Computed values

We ran r2SCAN+SOC on Nb5Ru3 (P4/mmm) (remark: doubtful: it includes the strain energy of another functional's geometry) and found that its E_f is -0.2 eV atom⁻¹.

We ran PET-MAD-S 1.6 (machine-learned potential) on tetragonal LaTiAs (P4/nmm) and found that its E_f is -1.1 eV atom⁻¹.